DFT-r2SCAN predicts that Ti3TaMn2 intermetallic (P4/mmm) has a wavelength of the reflectance dip of 510 nm and a reflectivity at the dip of 51 %.
r2SCAN+U gives BiCo(PO4)2 (P-3m1) an atomic volume of 12.4 Å^3/atom.